Simulation summary

| Compound | System | Functional | Remark | log10 of the net rate per site in s⁻¹ at 150 °C, ignoring competing reactions | log10 of the net rate per site in s⁻¹ at 250 °C, ignoring competing reactions | log10 of the net rate per site in s⁻¹ at 350 °C, ignoring competing reactions |
|---|---|---|---|---|---|---|
| amorphous HfO2 with 6.7 OH per nm² | reaction O-H* + HfCp(OMe)3 → O-Hf(C5H5)(OMe)2* + MeOH (HfCp(OMe)3 = (cyclopentadienyl)trimethoxohafnium) at a full inhibitor layer of (dimethylamino)trimethylsilane (bound by SiMe3(NMe2) + H* → SiC3H9* + C2H7N; 2.5 per nm²), 1.19 nm² cell, gas at 10 Pa | transition-state theory on optB88-vdW//r²SCAN+rVV10 | not checked against measurements; one patch of a glass that a learned potential made; with estimated vibrations | -8.0 | -7.9 | -7.8 |